(benzene)(1,3-cyclohexadiene)ruthenium adsorbed on bare W(110), 0.88 intact molecules per nm² / vdW-DF2 (remark: partly dissociated, with a bond stretched by over 18%) / shortest interfacial Ru-W bond, adsorbate Ru to substrate W: 2.43 Å